First-principles data

Ga (space group Cmce), +1% uniaxial strain along [100] | DFT-PBEsol | λ 0.461 | electronic mean free path ℓ at 300 K 12.11 nm [experiment: unstrained Ga (Cmce): electron–phonon coupling constant = 0.4 (by McMillan's formula, from Tc and Debye temperature, mu* = 0.1)]